## Sr₃Pd₂Zn₄ in C2/m
r2SCAN results
bulk modulus: 43 GPa

## YScZn₂Sn₂ in P6₃/mmc
r2SCAN results
bulk modulus: 73 GPa

## BaZnSi in P6₃/mmc
r2SCAN results
bulk modulus: 48 GPa

## Sc₃Te₄ in Pbam
r2SCAN+rVV10 results
bulk modulus: 47 GPa

## Mg₈RhAg₂ in Immm
r2SCAN results
bulk modulus: 58 GPa

## Ba₄Ir₃Ag in Pm
r2SCAN results
bulk modulus: 44 GPa

## ZnMn₄S₈ in F4̄3m
r2SCAN results
bulk modulus: 64 GPa

## CaFeAuP in P4/nmm
r2SCAN results
bulk modulus: 77 GPa

## Hf₂Cu₂Sn in Cmmm
r2SCAN results
bulk modulus: 129 GPa

## NbW₆Mo in P4/mmm
r2SCAN results
bulk modulus: 295 GPa

## Bi₂(SeO₄)(TeO₃)₂ in C2/c
r2SCAN results
bulk modulus: 36 GPa

## Y₂Cu₂In₃ in C2/m
r2SCAN results
bulk modulus: 79 GPa

## Ba2CaFeO6 in Fm-3m
r2SCAN+U results
bulk modulus: 118 GPa

## Bi₃ScS₆ in R3̄
r2SCAN+rVV10 results
bulk modulus: 56 GPa

## C₆H₆BrCdNO₃ in P1̄
r2SCAN+rVV10 results
bulk modulus: 18 GPa

## Cu₂Mo₃Se₄ in P1̄
r2SCAN results
bulk modulus: 52 GPa